Computed values

- amorphous In-Ga-Zn oxide (In:Ga:Zn = 5:1:3), O atom (bonded to 1 Ga and 2 Zn; 3.10 Å from the defect) at interstitial H (charge -1; as H on metal; nearest metals Zn at 1.6 Å, Zn at 1.7 Å, Zn at 2.9 Å, In at 2.9 Å and Ga at 3.0 Å): r2SCAN meta-GGA (remark: such values missed their lab check; a learned potential made the glass; usually not the lowest form at this charge; the sign means little, as η is near 1) quadrupole coupling C_Q of ¹⁷O 5.01 MHz, field-gradient asymmetry η 0.90
- NiSi (Pnma), randomly distributed substitutional Pt on Ni sites, 6.2 per 100 lattice sites, or 12% of the Ni sites: DFT (PBEsol) density of states at the Fermi level 0.28 states/(eV atom)
- the reaction AlH(iPr-amd)* → Al(iPr-amd)* + H* on Cu(111), iPr-amd: N,N'-diisopropylacetamidinate: rev-vdW-DF2 (remark: this method missed its lab check) activation barrier from the adsorbed reactant 0.10 eV
- reaction Ru(chd)(CO)2* → Ru(CO)2* + chd* on Ru(10-11), chd: 1,3-cyclohexadiene: RPBE//rev-vdW-DF2 (remark: only an estimate, as no saddle converged) activation barrier from the adsorbed reactant 0.92 eV
- polar o-phase (Pca21) HfO$_2$ (101) film with 4 layers of metal ions and vacuum on both sides, polar axis c, with 1 × (F⁻ added on the positive face and O replaced by F on the negative face) per 36 Å² cell: r²SCAN+rVV10 (remark: not checked against measurements) surface stress along the cell's 5.01 Å edge (positive if tensile) -0.79 N/m, surface stress perpendicular to the cell's 5.01 Å edge (positive if tensile) 2.93 N/m, magnitude of the shear surface stress along the cell's 5.01 Å edge 0.11 N/m
- diffusion of the Ge interstitial or interstitialcy along the Σ5 (310)[001] symmetric tilt grain boundary in diamond-cubic Si, charge 0: HSE06 hybrid DFT (remark: not checked against measurements) segregation energy from the same defect in bulk Si (negative if bound) -1.44 eV
- migration of the H atom deeper into tetragonal WSi$_2$ at its Si-terminated (112) surface, 1.2 H atoms/nm², from its most stable site on the surface to that up to 2.15 Å deep: BEEF-vdW on rescaled rev-vdW-DF2 geometries (remark: not checked against measurements) overall barrier (without zero-point energy) 2.00 eV
- aqueous conversion of [Cu(NCS)(H2O)5]⁺ (octahedral, doublet, ligand bound by 1 N) to [Cu(NCS)(H2O)4]⁺ (square pyramidal, doublet, ligand bound by 1 N), balanced by liquid water; ligand, in any protonation state: thiocyanate: LC-ωPBE-D3(BJ)/SMD//B3LYP-D4 with no outer waters (remark: not checked against measurements) standard Gibbs energy change at 25 °C -1.2 kJ/mol